Simulation summary

compound, case, theory, remark, C 1s chemical shift relative to C bonded to 3 H and C in gas-phase EtCOOH [eV]
"OSiMe3- and OH-terminated amorphous SiO2 (2.1 and 2.1 per nm², respectively)", "C atom (in C3H6O2; bonded to 3 H and C) of reacted EtCOOH (turned into C4H9O2 (with CH3 from the slab, on Si)), at a coverage of 0.69/nm²", HSE06 ΔSCF on r2SCAN+rVV10 geometries, "not checked against measurements; one small patch, and a learned potential made the glass; the surface is metastable, as it has a lower form; other products may be lower", -1.23